First-principles data

K2Al(IO3)6 (R-3, rhombohedral) was studied in r2SCAN meta-GGA, where its calculated Eg^SOC equals 0.00 eV.
Within r2SCAN meta-GGA, TiNi2Ga2 (Pmmn, orthorhombic) is found to have a Ti–Ni nearest-neighbor distance of 2.41 Å and a Ni–Ga nearest-neighbor distance of 2.44 Å.
Mg2Pt3O8 (C2/m, monoclinic) was studied in r2SCAN meta-GGA, where its cell volume per atom equals 12 Å3/atom.
Within r2SCAN meta-GGA, Tb4Co3Ga16 (P4/mmm, tetragonal) is found to have a resistivity × MFP, worst axis of 101 ×10⁻¹⁶ Ω m².